r²SCAN gives Cu₃YLa₂O₆ (C2/m, No. 12) a mean distance from La to its 6 nearest neighbours of 2.442 Å and a mean distance from Y to its 6 nearest neighbours of 2.296 Å.